r²SCAN run on MnSi2Y2 [Ibam, #72] finished: magnetic moment = 0.0 μB/atom
r²SCAN run on B2Ga2Na2O7 [P312, #149] finished: volume = 12 Å³/atom